DFT results

We ran r2SCAN with HSE06's shift on Zr0.89Sr0.11O1.89 glass (remark: a learned potential made the glass) and found that its theoretical optical band gap Eg from the Tauc plot is 5.16 eV and its index of refraction at 633 nm is 2.145.